DFT results

## Hf5Ru8In5 (#65)
a search for other structures (r²SCAN, from learned potentials' guesses) results
energy of the lowest-lying other polymorph found by crystal structure prediction with respect to the given structure: 6 meV atom⁻¹

## Cu7Se4 (#62)
a search for other structures (r²SCAN, from learned potentials' guesses) results
energy of the lowest-lying other polymorph found by crystal structure prediction with respect to the given structure: -3 meV atom⁻¹

## La5Tl2 (C2/c)
a search for other structures (r²SCAN, from learned potentials' guesses) results
energy of the lowest-lying other polymorph found by crystal structure prediction with respect to the given structure: -33 meV atom⁻¹